DFT results

Formula & Case & Functional & Remark & Thermodynamically stable charge state for all Fermi levels in the Al$_{0.25}$Ga$_{0.75}$N gap [e] \\
\hline
Ga dangling bond (backed by three N) with added F near the interface of SiO2 on the polar faces of Al0.25Ga0.75N & in Al$_{0.25}$Ga$_{0.75}$N, 0.6 Å from the metal-polar Al$_{0.25}$Ga$_{0.75}$N(0001)/SiO$_{2}$ interface (no. 1) & DFT-HSE06 & one site in one model; shallow levels aren't counted; a lower structure may be missing; the passivant also bonds to other atoms & 0.00 \\